Within r2SCAN+rVV10, Rb3NaCe3Se8 in R-3m is found to have a principal EFG component Vzz at the Rb site of -4.09 ×10²¹ V/m², a quadrupole asymmetry parameter for rubidium of 0.77, a magnitude of the Rb quadrupole coupling constant of 13.2 MHz, a frequency of the uppermost Rb NQR line of 7.23 MHz, a principal EFG component Vzz at the Na site of 0.33 ×10²¹ V/m² and a quadrupole asymmetry parameter for sodium of 0.00.